Cu₅SnSb₃ in Imm2, #44 by r²SCAN+rVV10 → formation energy 0.07 eV per atom
CsSm₂CuSe₄ in Cmcm, #63 by r2SCAN (remark: 4f moments left out) → magnetic moment 0.00 μB per atom
NaNbMoO₆ in Cm, #8 by optB86b-vdW → formation energy -2.39 eV per atom
PbSn2I6 in R-3m by HSE06 with spin-orbit coupling → valley splitting of the valence edge in HSE06 0.000 meV